tetragonal CaLa2Zn (P4mm, tetragonal) by PET-MAD-S 1.6 (machine-learned potential) => modulus of rigidity (Hill average) 13.33 GPa, Hill-averaged Young's modulus 33.96 GPa, elastic constant C11 40.79 GPa, elastic constant C12 14.50 GPa, elastic constant C13 20.30 GPa, elastic constant C33 32.95 GPa
monoclinic La3PdPtGe2 (C2/c, monoclinic) by r²SCAN+D3(BJ)+SOC (remark: doubtful: it includes the strain energy of another functional's geometry) => enthalpy of mixing ΔH_mix from the Immm end members La3Pd2Ge2 and La3Pt2Ge2 0.690 meV/atom
rhombohedral Ir4BiAs3S4 (R3, rhombohedral) by mBJ => hole eff. mass (directional harmonic avg.) 0.664 mₑ
Ca2WO5 (C2) by GGA-PBEsol => modulus of rigidity (Hill average) 31.15 GPa, Hill-averaged Young's modulus 83.45 GPa, νH 0.340, vL (polycrystal) 5.158 km/s, shear sound speed (polycrystalline) 2.541 km/s
monoclinic Ni4Au3In3 (P2/m, monoclinic) by optB88-vdW => density of states within about 0.4 eV of the Fermi energy 0.610 states/eV per atom
orthorhombic WInO4 (Pmmm, orthorhombic) by HSE (remark: doubtful: it includes the strain energy of another functional's geometry) => ΔEf -1.7 eV atom⁻¹
tetragonal Fe3PtNi4 (I4/mmm, tetragonal), neutral antisite Ni on the Pt sublattice (Ni_{Pt}), simulation box of 32 atoms by TM => density of states within about 0.4 eV of the Fermi energy 0.782 states/eV per atom, spin polarisation of the electronic states near the Fermi level -59.63 %, total magnetic moment per cell 47.63 μB, max. atomic spin moment ms 2.906 μB
YNi3Cu2 (P6/mmm), Co substituting for Ni, 1 in 18 by PET-OMat-S (machine-learned potential) => energy of substitution 0.5 eV